Formula; Symmetry; System; Theory; Density of electronic states g(E) within roughly 0.4 eV on either side of the Fermi level [states/eV per atom]
cubic CoCuAl₂; #225; neutral antisite Al on the Co sublattice (Al_Co), 32-atom simulation cell; r²SCAN; 0.414